Calculated properties

Task: estimate the DFT-PBEsol result for Co on Ga's site in zinc-blende GaSb (F-43m) (charge -1, 3 unpaired electrons) (remark: the host's gap nearly or wholly closes in this functional).
Answer: on-site force constant of Co along the softest direction 9.5 eV/Å², intermediate principal on-site spring constant k_mid of cobalt 9.8 eV/Å² and on-site force constant of Co along the stiffest direction 9.8 eV/Å²